Computed values

Ta(NtBu)(NEt2)3 adsorbed on Ge(100)-(2×1), with one OH and one H on each dimer, and every OH on the same side of the row, coverage 0.39 per nm², intact by r2SCAN+rVV10 (remark: at best metastable, as a reacted form is lower in r2SCAN+rVV10) -> deformation energy of the surface 0.21 eV, deformation energy of the adsorbate 0.10 eV, interaction energy of the deformed adsorbate and surface -1.42 eV, nonlocal dispersion term of the adsorption energy -0.80 eV